DFT results

Crystal; Space group; Method; Calculated minimum vertical gap between the valence and conduction bands [eV]; Calculated electronic band gap Eg with SOC included [eV]
GaAcSrS₄; #11; r2SCAN+rVV10; 2.43; 2.18
TaNiLaSrO₆; #8; HSE06; 4.02; 3.85